Computed values

1. dissociation of adsorbed Rh(CH2CHCH2)3 into adsorbed Rh(CH2CHCH2)2(CH2CHCH) and H on NH-precovered Rh(211) (7.9 NH per nm²), A = 1.78 nm²: r2SCAN+rVV10//rev-vdW-DF2 (remark: the same calculation in rev-vdW-DF2 missed its lab check on clean surfaces' barriers; the layer rearranges into a higher form than its reference, and a lower one may exist; the barrier may be too low, as DFT didn't follow the whole path; the slab's lower magnetic state isn't used; it binds differently on the clean surface) coverage-induced shift of the transition-state energy from its clean-surface value, both relative to the gas phase 3.28 eV
2. the reaction Mo(CH2CHCH2)Cp(CO)2* + O* → Mo(CH2CCH2)Cp(CO)2* + OH* on Mo(321) precovered with 10.8 O per nm², 1.67 nm² cell: optB88-vdW//rev-vdW-DF2 (remark: the same calculation in rev-vdW-DF2 missed its lab check on clean surfaces' barriers; the barrier may be far too high, as the path may not begin at the reactant's lowest pose; the clean surface was searched harder than the layer; it binds differently on the clean surface; the clean surface's cell may differ in width; the clean surface's value is doubtful) coverage-induced shift of the transition-state energy from its clean-surface value, both relative to the gas phase 6.24 eV
3. reaction Ir(MeCp)(cod)* + O* → Ir(cyclo[CCH2CH2CHCHCH2CH2CH])(MeCp)* + OH* on Ir(111) precovered with 5.0 O per nm², 1.61 nm² cell, cod: 1,5-cyclooctadiene: RPBE//rev-vdW-DF2 (remark: the clean surface's cell may differ in width) coverage-induced shift of the transition-state energy from its clean-surface value, both relative to the gas phase 0.39 eV
4. reaction Ru(MeCp)2* → Ru(MeCp)* + (MeCp)* on Ru(0001) precovered with 10.1 H per nm², A = 1.59 nm²: r2SCAN+rVV10//rev-vdW-DF2 (remark: the same calculation in rev-vdW-DF2 missed its lab check on clean surfaces' barriers; the search may have missed a lower arrangement of the layer; the clean surface was searched harder than the layer; DFT didn't follow the whole path; the clean surface's value is doubtful) coverage-induced shift of the transition-state energy from its clean-surface value, both relative to the gas phase 0.42 eV